PET-OMat-S (machine-learned potential) run on NbZn2 [I4/mmm] finished: formation energy = -0.1 eV/atom
DFT-PBEsol run on Al4GaP3As2 [Cm] finished: hole mass (harmonic mean over directions) = 0.357 m_e
DFT-HSE06 run on YScTl2Te4 [P2/m] finished: lattice constant a = 7.536 Å, lattice constant b = 4.352 Å, lattice constant c = 8.517 Å, density = 6.551 g/cm³, mean distance to the nearest neighbour = 3.108 Å, β of the conventional cell = 107.2 °
PET-OMat-S+D3(BJ) (machine-learned potential) run on Li2PdBr6 [R-3] finished: shear modulus (Hill average) = 10.84 GPa, Young's modulus (Hill average) = 27.48 GPa, elastic constant C11 = 52.19 GPa, elastic constant C12 = 11.60 GPa, elastic constant C13 = 10.20 GPa, elastic constant C33 = 22.64 GPa
DFT-PBEsol run on KNaSe [P4/nmm] (remark: doubtful) finished: hole mass (harmonic mean over directions) = 1.288 m_e
DFT-PBEsol run on BaTaP2 [R-3m] finished: volume = 22 Å³/atom
PET-OMat-S (machine-learned potential) run on NiMn2S4 [C2/m] (remark: not the ground state; without LO-TO splitting) finished: highest zone-center phonon frequency = 376 cm-1
DFT-r2SCAN run on InAlPBi [P3m1] finished: density = 5.519 g/cm³, mean distance to the nearest neighbour = 2.516 Å, lattice constant a = 4.323 Å, lattice constant c = 7.098 Å, mean distance from the Bi site to its 4 nearest neighbours = 2.748 Å